Crystal	Symmetry	Case	Theory	Remark	Result
Sr2NiSi3	Pmm2, No. 25	Si_Ni×, 24-atom supercell	PBEsol	-	density of states N(E) averaged over approximately EF ± 0.4 eV 0.443 states/eV per atom
Sr4YTe5	I4/m, No. 87	Y_Te× (next to 4 Sr and 2 Y), 30-atom cell, chemical potentials of the pure elements	MS-B86bl	doubtful: it includes the strain energy of another functional's geometry	defect formation energy 7.7 eV
orthorhombic SiS2	Ibam	I substituting for S, 1 in 24	r2SCAN+D3(BJ)	-	a-axis lattice constant 5.503 Å; cell parameter along the b axis 9.820 Å; lattice constant c 5.567 Å; average of the 2 shortest interatomic distances from the doping site 2.670 Å; volumetric strain based on volume per atom 3.323 %
Cd4ZnTe5	I-4	neutral Zn-on-Cd antisite, 30-atom cell	PBEsol	-	mean radial shift ⟨Δr⟩ of the defect's first neighbours (negative if inward) -0.146 Å; maximum host-atom displacement 0.151 Å
Cu2Hg4Al2TeSe7	Pm, No. 6	-	PBEsol	-	average volume per atom 25 Å3/atom
AgSn2As3	Cc	-	LDA	-	average volume per atom 27 Å3/atom
Co3Pd	I4/mmm, No. 139	(100)-oriented surface, 3.6 Å thick layer	HSE06	doubtful: it includes the strain energy of another functional's geometry	specific surface energy 1.6 J/m²
YScAsTe	R3m, No. 160	(11-20)-oriented surface, 8.0 Å thick layer	r2SCAN+D3(BJ)-ATM	-	E_vac − EF 3.4 eV
Ti3Ta2C4	C2/m, No. 12	Nb_Ta, 1 out of 6	LDA	-	density of states N(E) averaged over approximately EF ± 0.4 eV 0.343 states/eV per atom
Cu2SiSSe2	Cmc21, No. 36	-	r2SCAN	-	heat of formation -0.4 eV/atom
spinel zinc gallium oxide	-	Ir_Zn, 1 out of 4	WC	-	total magnetic moment per cell 3 Bohr magnetons; maximum local spin moment 2.004 Bohr magnetons
SrAu2AgZn2	P-3m1, No. 164	-	HSE06	-	density of states N(E) averaged over approximately EF ± 0.2 eV 0.344 states/eV per atom
Cu3Al	P63/mmc, No. 194	(0001)-oriented surface, 8.4 Å thick layer	r2SCAN	-	E_vac − EF 4.8 eV
Zn2SnSiAs4	I-42m, No. 121	-	PET-OMat-S (machine-learned potential)	-	bulk modulus B0 59 GPa
K3ReH6	Fm-3m, No. 225	(110)-oriented surface, 9.0 Å thick layer	PBEsol	-	magnetization M 0.1 μB per atom
CaFe2Al3	Cmcm, No. 63	Va_Ca×, 24-atom supercell	PBEsol	-	density of states N(E) averaged over approximately EF ± 0.4 eV 0.624 states/eV per atom; spin polarization P close to the Fermi level -14.18 %; total magnetic moment per cell 8.467 Bohr magnetons; maximum local spin moment 1.236 Bohr magnetons
Ni3C (trinickel carbide)	P6322, No. 182	(11-20)-oriented surface, 4.5 Å thick layer	r2SCAN	-	nearest-neighbor distance averaged over all atoms 1.815 Å; film thickness measured between the outermost atomic centers 3.475 Å; min. internuclear distance 1.779 Å
CsCo2P2	I4/mmm	(100) surface, 3.6 Å film	PBEsol	-	specific surface energy 1.2 J/m²
MgZrPdZn	F-43m, No. 216	(110)-oriented surface, 18.3 Å thick layer	r2SCAN	-	E_vac − EF 3.9 eV
ZrCd	P4/nmm	(101) surface, 8.7 Å film	PET-OMAD-S (machine-learned potential)	-	specific surface energy 1.4 J/m²
Rh4NiIn5	P4/mmm, No. 123	(101)-oriented surface, 9.2 Å thick layer	LDA	-	calculated band-gap energy 0.0 eV
Mo3Se3I	R-3, No. 148	Se_I×, 28-atom cell, chemical potentials of the pure elements	BEEF-vdW	doubtful: it includes the strain energy of another functional's geometry	defect formation energy 0.2 eV
Cd4SSe3	Pmm2, No. 25	Al_Cd (next to 1 S and 3 Se), 1 out of 16	r2SCAN	-	a-axis lattice constant 4.289 Å; cell parameter along the b axis 8.573 Å; lattice constant c 6.057 Å; average of the 4 shortest interatomic distances from the doping site 2.398 Å; volumetric strain based on volume per atom -0.324 %
Al6P3As2Sb	Cm, No. 8	Va_Al× (site 1 of 6), 36-atom supercell	r2SCAN	-	mean radial shift ⟨Δr⟩ of the defect's first neighbours (negative if inward) -0.477 Å; maximum host-atom displacement 2.018 Å
HfTiSnS6	Cm, No. 8	-	LDA	-	calculated smallest direct gap 0.609 eV
HfSn3S2Se6	Pm, No. 6	I_S (next to 1 Hf and 2 Sn), 1 out of 4	SevenNet-l3i5+D3(BJ) (machine-learned potential)	-	substitutional energy -0.1 eV
LaIr2	Fd-3m, No. 227	-	LDA	doubtful: it includes the strain energy of another functional's geometry	heat of formation -0.7 eV/atom
Zr2N	P-3m1, No. 164	C_i×, 27-atom host supercell, N-rich regime	PBEsol	-	defect formation energy -2.2 eV
Pb4SnSeTe4	I4mm, No. 107	-	HSE06	-	calculated largest spacing between adjacent energy levels near the Fermi level 0.701 eV; calculated E_gap (HOMO-LUMO) 0.701 eV
LiBaSb	P63/mmc, No. 194	Va_Ba×, 24-atom supercell	HISS	doubtful	total magnetic moment per cell 0.500 Bohr magnetons; maximum local spin moment 0.139 Bohr magnetons
Ga6Te5Se	Cm, No. 8	ultrathin sheet, 1L	r2SCAN+D3(BJ)	doubtful	electron affinity (EA) 3.5 eV
rock-salt scandium monosulphide	-	Te_S, 1 out of 16	r2SCAN	-	a-axis lattice constant 5.259 Å; average of the 6 shortest interatomic distances from the doping site 2.824 Å; volumetric strain based on volume per atom 2.857 %